First-principles data

When C$_{14}$H$_{26}$N$_{2}$O$_{8}$ (C2, no. 5) is calculated with r2SCAN+rVV10 shifted to the HSE06 gap, the n (E ∥ b, λ = 589 nm) is 1.52, the RI at 589 nm (vibration direction 19° from a) is 1.62 and the refractive index (589 nm, 19° from c) is 1.70.
When ScCo4Ge2 (P42/mnm) is calculated with r²SCAN, the density is 7.56 g cm⁻³.
We ran r2SCAN+rVV10 on K2VSe3 (P-1) and found that its mean Bader atomic volume of potassium is 22.1 Å3, its mean Bader atomic volume of vanadium is 11.5 Å3 and its mean Bader atomic volume of selenium is 41.6 Å3.
We ran r²SCAN on Ba3Mg2 (P-3m1) and found that its electronic DOS at the Fermi energy is 1.01 per eV per atom.
When Pd$_{2}$PtGe$_{4}$ (C2/m, no. 12) is calculated with r²SCAN, the single-crystal elastic constant C44 is 52.3 GPa, the single-crystal elastic constant C55 is 67.8 GPa, the single-crystal elastic constant C66 is 62.1 GPa, the single-crystal elastic constant C15 is -28.3 GPa, the single-crystal elastic constant C25 is 5.3 GPa and the single-crystal elastic constant C35 is -3.3 GPa.
When Dy$_{2}$CoGa$_{8}$ (P4/mmm, no. 123) is calculated with r²SCAN, the minimum Co–Ga interatomic distance is 2.45 Å, the nearest-neighbour Ga–Ga distance is 2.54 Å and the minimum Dy–Ga interatomic distance is 2.96 Å.
We ran r2SCAN+rVV10 on Y$_{4}$Bi$_{2}$SbAs (P2/m, no. 10) (remark: metallic, and in good metals electrons carry most of the heat) and found that its ratio of bulk modulus to shear modulus is 1.60, its P-wave velocity V$_{P}$ is 4.20 km/s, its transverse elastic wave velocity v$_{t}$ is 2.45 km/s, its average sound velocity is 2.72 km/s, its Debye characteristic temperature is 264 K and its minimum lattice thermal conductivity κ$_{min}$ is 0.54 W m-1 K-1.
When ScGaGe (Cmcm, no. 63) is calculated with r²SCAN, the scandium electric field gradient (V$_{zz}$) is 0.68 ×10²¹ V/m², the asymmetry parameter of the electric field gradient at Sc is 0.20, the magnitude of e²qQ/h at the Sc site is 3.59 MHz, the highest zero-field quadrupole resonance frequency of the Sc nuclei is 0.767 MHz, the gallium electric field gradient (V$_{zz}$) is -1.31 ×10²¹ V/m² and the asymmetry parameter of the electric field gradient at Ga is 0.51.